formula	space group	case	method	remark	result
monoclinic ZrO2	P21/c	Cl on O's site next to Ta on Zr's site, charge +1, spin 1/2, on the O site with 3 Zr at a mean 2.09 Å, about C1 symmetry, nucleus: Zr with 7 O at 2.05 to 2.26 Å, 3.49 Å from the atom with the most spin	DD-PBE0 on HSE06 geometries	not checked against measurements	e²qQ/h (⁹¹Zr) -22.0 MHz
ordered Hf₀.₅Zr₀.₅O₂	No. 7	carbon–carbon complex (C(O)–C(O)), polar orthorhombic phase, Hf and Zr in alternate (001) planes, charge +1, spin 1/2, on the O site with 2 Hf and 2 Zr at a mean 2.19 Å and the O site with 2 Hf and 2 Zr at a mean 2.19 Å, about C1 symmetry, nucleus: Zr with 5 O at 2.04 to 2.25 Å and 2 C at 2.24 to 2.27 Å, 2.24 Å from the atom with the most spin	hybrid DFT (HSE06)	not checked against measurements; this charge is never the stable one; the sign means little, as η is near 1	e²qQ/h (⁹¹Zr) 32.4 MHz; EFG asymmetry (Vxx − Vyy)/Vzz 0.92